Simulation summary

* Co₂FeSi(110) (Fm-3m) on top of CoAl₂O₄(110) (Fd-3m): r2SCAN+rVV10 shortest interfacial contact distance 1.86 Å, interface dipole -0.09 eV
* ScP on β-Ga₂O₃(100): r2SCAN with HSE06 band edges (remark: this method failed its lab check) electron barrier height 0.02 eV, hole barrier height 4.17 eV
* La₃Ru/HfO₂ gate stack: r2SCAN (remark: a learned potential made the glass; this method failed a lab check: effective work function on HfO₂) gate electrode EWF 3.253 eV
* AlₓGa₁₋ₓSb (x = 0.5)/GaSb heterostructure, strained to GaSb (110): HSE06+SOC barrier height for electrons going from the first layer to the second layer -0.352 eV, barrier height for holes going from the first layer to the second layer -0.207 eV, theoretical bandgap of the first layer 1.152 eV, theoretical bandgap of the second layer 0.593 eV